DFT results

CdPbSi in P63/mmc, No. 194 by MS2 (remark: doubtful: it includes the strain energy of another functional's geometry) -> heat of formation 0.51 eV/atom
InAl2N3 in Immm, No. 71 by PET-MAD-S 1.6 (machine-learned potential) (remark: without LO-TO splitting) -> ω_max(Γ) 683 cm^-1